Simulation summary

rev-vdW-DF2 predicts that the reaction Ni(dmap)2* → Ni(dmap)* + dmap* on Al-terminated Ni2Al3(10-11) (dmap: 1-dimethylamino-2-propoxide) has a Ni-O distance in the transition state (breaking bond) of 2.79 Å, a magnitude of the transition state's imaginary frequency (rigid slab) of 98 cm-1 and a zero-point correction to the forward barrier of -0.04 eV.